Calculated properties

## Mn in bcc Mo (at the Σ13 (431)[-111] STGB), occupying Mo lattice sites, 0.99 solutes per nm²
PBEsol + Landauer transport results
remark: the same calculation in r2SCAN missed its lab check on pure metals' clean boundaries; what a magnetic solute adds depends strongly on the functional; the functionals differ on the solute's moment; may not be converged
solute contribution to the specific grain boundary resistance: 0.009 fΩ m²
RA: 0.779 fΩ m²
mean probability of electron backscattering at the interface: 48.9 %
Landauer conductance per unit area: 0.6271 ×10¹⁵ S/m²